Pd6Sn2Te (space group P-62m), Fe substituting for Pd (13-fold site), 1 in 18
functional: DFT (r2SCAN)
remark: doubtful
substitution energy: 1.5 eV

TiSiC₂ (space group No. 115)
functional: DFT (r2SCAN)
heat of formation: -0.3 eV per atom

SrCa4O5 (space group C2/m), P substituting for O (next to 4 Ca and 2 Sr), 1 in 15
functional: hybrid DFT (HSE06)
substitution energy: 7.1 eV

CaMn₆As₄ (space group No. 187), neutral missing manganese atom (11-fold site), 33-atom simulation cell, with respect to the elemental phases
functional: DFT (PBEsol)
remark: not the ground state
formation energy E_f: 1.0 eV

GaO (space group No. 92), (001) surface plane, 13.5 Å slab
functional: vdW-DF
work function: 5.3 eV

HfTi₂Al₄ (space group No. 139), (101) surface plane, 16.6 Å slab
functional: SOGGA
electronic density of states near the Fermi level (within about 0.2 eV): 0.861 states/eV per atom

TiRhCu (space group I4mm)
functional: DFT (r2SCAN)
cell parameter a: 3.159 Å
lattice parameter c: 8.268 Å

MgZrPd₂ (space group No. 123), neutral missing palladium atom, 32-atom simulation cell, with respect to the elemental phases
functional: PET-OMAD-S (machine-learned potential)
formation energy E_f: 1.9 eV

KTaN2 (space group I-42d), neutral K vacancy, 32-atom cell, from the pure elements
functional: MACE-MPA-0 (machine-learned potential)
formation energy E_f: 1.9 eV

Hf₃TiS₄Se₄, ultrathin sheet
functional: HISS
conduction band minimum below the vacuum level: 5.1 eV

LaAg2Sn (space group P63/mmc), (10-10) surface, 12.4 Å film
functional: hybrid DFT (HSE06)
electronic density of states near the Fermi level (within about 0.2 eV): 0.496 states/eV per atom

Bi₂TiO₅ (space group No. 36), phosphorus-on-oxygen substitution (1-fold site), 1 out of 20
functional: DFT (PBEsol)
net magnetic moment of the simulation cell (spin only): 1 μB
max. atomic spin moment m_s: 0.391 μB

FrLuS₂ (space group No. 194), (11-20) surface plane, 9.9 Å slab
functional: HSE12
ionization potential (IP): 4.5 eV

RbNa2Bi (space group Pmmn), (100) surface, 10.9 Å film
functional: DFT (LDA)
ionization potential (IP): 3.4 eV

WRh₃Al₂, (101) surface slab, approximately 11 Å in thickness, {301}-oriented in the parent tetragonal frame, titanium in place of the outermost aluminum
functional: DFT (PBEsol)
electronic density of states near the Fermi level (within about 0.2 eV): 0.626 states/eV per atom

BeZnGe₂As₄ (space group No. 121), tin-on-arsenic substitution, 1 out of 16
functional: hybrid DFT (HSE06)
calculated energy gap between occupied and unoccupied states: 0.000 eV

MgVGe (space group No. 129), neutral missing vanadium atom, 24-atom simulation cell, with respect to the elemental phases
functional: DFT (LDA)
remark: doubtful: it includes the strain energy of another functional's geometry
formation energy E_f: 2.0 eV

Mg₄Pt₅Al (space group No. 123), neutral magnesium-on-aluminum antisite, 40 atoms per supercell
functional: r2SCAN+D3(BJ)
electronic density of states near the Fermi level (within about 0.4 eV): 0.223 states/eV per atom

HgGa2S2Se2 (space group P1), neutral Hg vacancy, 35-atom cell
functional: hybrid DFT (HSE06)
calculated maximum bandgap in the neighbourhood of the Fermi energy: 2.112 eV
calculated energy gap between occupied and unoccupied states: 2.112 eV

stannite Cu₂CdGeSe₄ (space group No. 121), gold-on-cadmium substitution, 1 out of 5
functional: hybrid DFT (HSE06)
calculated maximum bandgap in the neighbourhood of the Fermi energy: 0.673 eV
calculated energy gap between occupied and unoccupied states: 0.000 eV
expt.: undoped Cu2CdGeSe4 (stannite, I-42m): band gap = 1.29 eV (300 K, indirect)

orthorhombic TlO4Cl (space group Pnma), (001) surface, 7.5 Å film
functional: HSEsol+SOC
ionization potential (IP): 8.5 eV

In4Ga3BSb8 (space group P3m1)
functional: PET-OMAD-S (machine-learned potential)
bulk elastic modulus: 47 GPa

Ta₆Cu₃Pd (space group No. 38)
functional: PET-MAD-S 1.6 (machine-learned potential)
isotropic shear modulus μ (Hill approximation): 50.95 GPa
Hill-averaged Young's modulus: 139.1 GPa
maximum phonon frequency at Γ (simulation cell): 204.1 cm-1
mixing energy relative to Ta₃Pd₂ and Ta₃Cu₂ in the I4/mmm structure: -13.28 meV atom⁻¹
polycrystalline Poisson's ratio ν (Hill average): 0.365
longitudinal sound velocity v_l (polycrystalline): 4.066 km/s

stannite Cu2ZnSiTe4 (space group I-42m), Se substituting for Zn, 1 in 4
functional: DFT (r2SCAN)
cell parameter a: 6.060 Å
lattice parameter c: 11.80 Å
average distance from the dopant site to its 4 nearest neighbors: 2.967 Å
ΔV_atom/V_atom: 1.897 %